DFT results

orthorhombic CuSiB₆ (Pbca, no. 61) / HSEsol / magnetic moment: 0.00 Bohr magnetons per atom
orthorhombic LiCaP (Pnma, no. 62) / r2SCANh / magnetic moment: 0.00 Bohr magnetons per atom
monoclinic MnNbBO₅ (C2/c, no. 15) / r2SCAN+U / magnetic moment: 0.00 Bohr magnetons per atom
tetragonal MnNi₂Be₂ (P4mm, no. 99) / r2SCAN / magnetic moment: 0.00 Bohr magnetons per atom
monoclinic PbCdOCl₂ (C2/m, no. 12) / r2SCAN / magnetic moment: 0.00 Bohr magnetons per atom
As2O3 (P2/c) / PBE / magnetic moment: 0.00 Bohr magnetons per atom
hexagonal Fe₃GaAs (P6̄m2, no. 187) / PBE / magnetic moment: 1.25 Bohr magnetons per atom
trigonal TlNO₂ (P3₁21, no. 152) / r2SCAN+rVV10 / magnetic moment: 0.00 Bohr magnetons per atom
KRh2P2 (I4/mmm) / HSEsol / magnetic moment: 0.00 Bohr magnetons per atom
orthorhombic CuO (Cccm, no. 66) / r2SCAN / magnetic moment: 0.00 Bohr magnetons per atom
rhombohedral Sn₆As₂Te₃ (R3̄m, no. 166) / r2SCAN+rVV10 / magnetic moment: 0.00 Bohr magnetons per atom
orthorhombic CaRh₂PdB₂ (Cmmm, no. 65) / r2SCAN / magnetic moment: 0.00 Bohr magnetons per atom
RbLa2FeTe5 (I4/mcm) / PBE / magnetic moment: 0.00 Bohr magnetons per atom
orthorhombic LiMn₂Te₂I (Cmc2₁, no. 36) / r2SCAN / magnetic moment: 0.00 Bohr magnetons per atom
RbInH4 (I41/a) / r2SCAN / magnetic moment: 0.00 Bohr magnetons per atom
monoclinic Ba₂Zn₃In (Cm, no. 8) / r2SCAN / magnetic moment: 0.00 Bohr magnetons per atom
triclinic LiCuNi₂O₄ (P1̄, no. 2) / r2SCAN / magnetic moment: 0.00 Bohr magnetons per atom
TiNb3 (P4/mmm) / PBE / magnetic moment: 0.00 Bohr magnetons per atom
tetragonal Rb₃MnH₅ (I4/mcm, no. 140) / r2SCAN+rVV10 / magnetic moment: 0.00 Bohr magnetons per atom
CaGeO3 (Cmcm) / HSE06 / magnetic moment: 0.00 Bohr magnetons per atom
Zn2CoSbO6 (R3) / r2SCAN+U / magnetic moment: 0.00 Bohr magnetons per atom
monoclinic CsPb₂SnO₆ (C2/m, no. 12) / r2SCAN / magnetic moment: 0.00 Bohr magnetons per atom
orthorhombic Tl₃(NO₃)Br₂ (Amm2, no. 38) / r2SCAN+rVV10 / magnetic moment: 0.00 Bohr magnetons per atom
rhombohedral Cs₅CuAs₂ (R3̄m, no. 166) / r2SCAN+rVV10 / magnetic moment: 0.00 Bohr magnetons per atom
rhombohedral Cs₃Cr₂I₉ (R3m, no. 160) / PBE / magnetic moment: 0.00 Bohr magnetons per atom
monoclinic Sr₂MnWO₆ (C2/c, no. 15) / r2SCAN / magnetic moment: 0.00 Bohr magnetons per atom
monoclinic LiMnGeF₇ (P2, no. 3) / r2SCAN+rVV10 (remark: the magnetic order is undecided) / magnetic moment: 0.00 Bohr magnetons per atom
tetragonal MnTeO₄ (I4₁md, no. 109) / r2SCAN+U (remark: the magnetic order is undecided) / magnetic moment: 0.77 Bohr magnetons per atom
hexagonal SrAgBi (P6₃mc, no. 186) / r2SCAN / magnetic moment: 0.00 Bohr magnetons per atom
rhombohedral CeNbCo₇ (R3̄m, no. 166) / PBE / magnetic moment: 0.70 Bohr magnetons per atom
tetragonal NpNiGa₅ (P4/mmm, no. 123) / r2SCAN / magnetic moment: 0.00 Bohr magnetons per atom
chalcopyrite AgAlS₂ / HSEsol / magnetic moment: 0.00 Bohr magnetons per atom